TiNb4 [C2/m], (100) surface, 13.4 Å film
functional: N12
remark: doubtful: it includes the strain energy of another functional's geometry
γ_surf: 2.71 J/m²

Mg3La4Co2 [P2/m], (110) surface, 13.2 Å film
functional: r2SCAN meta-GGA
γ_surf: 0.85 J/m²

Zr5C2N3 [I4/mmm], (110) surface, 9.2 Å film
functional: DFT-LDA
remark: doubtful: it includes the strain energy of another functional's geometry
γ_surf: 1.82 J/m²

Ni2AuSn4(11-20) slab [R-3m], d_slab = 10.5 Å
functional: r2SCAN+rVV10
γ_surf: 1.12 J/m²

Ba2TiSe4(100) slab [I4/mmm], d_slab = 7.4 Å
functional: r2SCAN meta-GGA
γ_surf: 0.49 J/m²

Cr2Mn3Al(101) slab [P4/mmm], d_slab = 10.6 Å
functional: DFT (PBEsol)
remark: doubtful
γ_surf: 3.37 J/m²

Pt4NiCu4 [I4/mmm], (001) surface, 7.3 Å film
functional: PET-OMat-S (machine-learned potential)
γ_surf: 1.80 J/m²

Pt2CuZn(100) slab [I4/mmm], d_slab = 4.0 Å
functional: DFT (PBEsol)
γ_surf: 2.05 J/m²

SrHOBr [C2/m], (010) surface, 4.2 Å film
functional: r2SCAN meta-GGA
γ_surf: 0.39 J/m²

FePt3Ni4(010) slab [Immm], d_slab = 3.7 Å
functional: SevenNet-0 (machine-learned potential)
γ_surf: 1.77 J/m²

CdSnHg2Se4(110) slab [Pmn2_1], d_slab = 11.4 Å
functional: r2SCAN+SOC
remark: doubtful: it includes the strain energy of another functional's geometry
γ_surf: 0.08 J/m²

Hf2PdH2(101) slab [I4/mmm], d_slab = 12.2 Å
functional: PET-MAD-S 1.6 (machine-learned potential)
γ_surf: 2.06 J/m²

Zr2Ta3Ge4(100) slab [P2_1/c], d_slab = 13.0 Å
functional: r2SCAN meta-GGA
γ_surf: 1.69 J/m²

Ca3Pd2(101) slab [P4/mbm], d_slab = 14.5 Å
functional: r2SCAN meta-GGA
γ_surf: 0.89 J/m²

Pd2Zn3Al2(100) slab [C2/m], d_slab = 8.7 Å
functional: HSE06 hybrid DFT
remark: doubtful: it includes the strain energy of another functional's geometry
γ_surf: 1.43 J/m²

Sc5Co2(110) slab [C2/c], d_slab = 10.8 Å
functional: HSE06 hybrid DFT
remark: doubtful: it includes the strain energy of another functional's geometry
γ_surf: 1.45 J/m²

AlB2-type BaGa2(11-20) slab, d_slab = 17.5 Å
functional: PET-OMAD-S (machine-learned potential)
γ_surf: 0.70 J/m²

Ba2PtAl2(11-20) slab [R-3m], d_slab = 4.3 Å
functional: DFT-LDA
remark: doubtful: it includes the strain energy of another functional's geometry
γ_surf: 0.88 J/m²

CdGa2GeO6 [C2/c], (001) surface, 7.9 Å film
functional: DFT (PBEsol)
γ_surf: 1.20 J/m²

LaRhNP(100) slab [P4/nmm], d_slab = 5.8 Å
functional: mBEEF
remark: doubtful: it includes the strain energy of another functional's geometry
γ_surf: 1.34 J/m²

Pb3Sn2STe4(11-20) slab [R3m], d_slab = 4.4 Å
functional: vdW-DF2
remark: doubtful: it includes the strain energy of another functional's geometry
γ_surf: 0.20 J/m²

IrN2 [P21/c], (010) surface, 9.8 Å film
functional: HSE06 hybrid DFT
remark: doubtful: it includes the strain energy of another functional's geometry
γ_surf: 2.67 J/m²

Fe2Co2Pd(101) slab [I4/mmm], d_slab = 10.9 Å
functional: optB88-vdW
remark: doubtful: it includes the strain energy of another functional's geometry
γ_surf: 2.39 J/m²

KNaCd2Sb2 [P-3m1], (11-20) surface, 4.8 Å film
functional: PBEsol+D3
remark: doubtful: it includes the strain energy of another functional's geometry
γ_surf: 0.56 J/m²

PdRuF6(10-10) slab [R-3], d_slab = 5.8 Å
functional: DFT (PBEsol)
γ_surf: 0.34 J/m²

Ag2HgGeS2Se2(110) slab [Fmm2], d_slab = 8.6 Å
functional: optPBE-vdW
remark: doubtful: it includes the strain energy of another functional's geometry
γ_surf: 0.53 J/m²

TlCrVI6(11-20) slab [P312], d_slab = 3.5 Å
functional: HSE06 hybrid DFT
remark: doubtful: it includes the strain energy of another functional's geometry
γ_surf: 0.11 J/m²

In2S2Se(001) slab [C2/c], d_slab = 8.9 Å
functional: DFT-LDA
remark: doubtful: it includes the strain energy of another functional's geometry
γ_surf: 0.11 J/m²

MgSc4Al5(110) slab [P4/mmm], d_slab = 6.7 Å
functional: HSE12s
remark: doubtful: it includes the strain energy of another functional's geometry
γ_surf: 1.19 J/m²

CsCdTlCl6(11-20) slab [P312], d_slab = 6.8 Å
functional: HISS
remark: doubtful: it includes the strain energy of another functional's geometry
γ_surf: 0.10 J/m²

IrPt3(311) slab [Pm-3m], d_slab = 11.7 Å
functional: r2SCAN+D3(BJ)
γ_surf: 2.72 J/m²

L12 MnNi3(311) slab, d_slab = 6.3 Å
functional: HISS
remark: doubtful: it includes the strain energy of another functional's geometry
γ_surf: 1.70 J/m²